First-principles data

| Crystal | Symmetry | Theory | Harmonic mean of the directional hole effective masses [mₑ] |
|---|---|---|---|
| Sc$_{2}$Ge$_{2}$Se$_{5}$ | Cm, #8 | r²SCAN+SOC | 0.316 |